Computed values

Bi₂MnBa₂ (space group Ibam, no. 72) by DFT-r2SCAN -> ρ 6.43 g/cm3, signed distance to the hull of all other phases (positive above) -28 meV atom⁻¹, atomization energy per atom 3.29 eV per atom
CaMn₂O₈H₈ (space group I4₁/a, no. 88) by r2SCAN+U+rVV10 -> ρ 3.10 g/cm3, signed distance to the hull of all other phases (positive above) 4 meV atom⁻¹